DFT results

Crystal  System  Method  Remark  Result
amorphous Si4O5N2  one triplet O2 molecule, at one cell's bottleneck, in a ring of 6 Si, 1 N and 5 O atoms, centred 2.01 Å from the nearest atom of the undisturbed glass, closest contact O to O 2.48 Å, at the transition state  r²SCAN+rVV10  a learned potential made the glass; the search can miss sites where the gas takes an electron or reacts  highest harmonic frequency of the guest (host atoms fixed) 1590 1/cm; 2nd highest harmonic normal-mode frequency of the gas species with the glass network fixed 310 1/cm; 3rd highest harmonic normal-mode frequency of the gas species with the glass network fixed 290 1/cm; harmonic wavenumber ν̃ of the 4th highest guest mode in a rigid glass matrix 240 1/cm; harmonic wavenumber ν̃ of the 5th highest guest mode in a rigid glass matrix 190 1/cm
Co(acac) adsorbed on Al/Co-terminated CoAl(110)  acac: acetylacetonate  rev-vdW-DF2  the program warned about an electronic state  length of the longest C-O bond within the adsorbed species 1.39 Å; cobalt–oxygen bond length in the adsorbate 1.88 Å
gas-phase ion-pair formation e⁻ + Ru(dmbd)(CO)2 → Ru(CO)2⁻ + dmbd⁺ + e⁻  dmbd: 2,3-dimethylbutadiene  B2GP-PLYP-D3(BJ)//ωB97X-D3(BJ)  not checked against measurements  thermodynamic energy threshold E_thr at 0 K 9.99 eV
W (110), bare  reaction HfCp(NMe2)3 → Hf(C5H5)(NMe2)2* + NMe2* (HfCp(NMe2)3 = (cyclopentadienyl)tris(dimethylamido)hafnium) at a full inhibitor layer of ethanethiol (bound by EtSH → C2H5S* + ½ H2; 6.1 per nm²), surface cell area 1.48 nm², p = 10 Pa  transition-state theory on r²SCAN+rVV10  not checked against measurements; from a constrained structure, not a true saddle; with estimated vibrations  log10 of the pre-exponential factor for the reaction from the adsorbed state in s⁻¹ at 250 °C 8.2; log10(k/s⁻¹) from the adsorbed state at 250 °C -43.6
the aqueous reaction H15FSi10 (SMILES F[SiH]1[SiH]2[SiH2][SiH]3[SiH2][SiH]([SiH2]2)[SiH2][SiH]1[SiH2]3) + H2O → H17FOSi10 (SMILES O[SiH](F)[SiH]1[SiH2][SiH]2[SiH2][SiH2][SiH2][SiH]([SiH2]2)[SiH2]1)  undissociated molecules at 1 mol/L in pure water, no explicit solvent  DLPNO-CCSD(T)/CBS//B3LYP-D4 plus ωB97M-V/SMD solvation  checked against only a few measurements  reaction free energy at 25 °C -52.9 kJ/mol
gas-phase DEA reaction SiF(OH)3 + e⁻ → Si(OH)3 + F⁻  -  CCSD(T)//ωB97X-D3(BJ)  not checked against measurements  thermodynamic energy threshold E_thr at 0 K 3.76 eV
gaseous Co(MeCp)2  name: bis(methylcyclopentadienyl)cobalt  ωB97M-V//ωB97X-D3(BJ)  -  spin multiplicity of the ground state 2
layered hexagonal (held flat) Al0.83Sc0.17N with O on 6.25% of the anion sites and compensating vacancies on 2.08% of the cation sites  stress-free, one quasi-random Al39Sc8N45O3 cell  GGA-PBEsol  not checked against measurements  cell parameter a 3.369 Å; lattice constant c 4.198 Å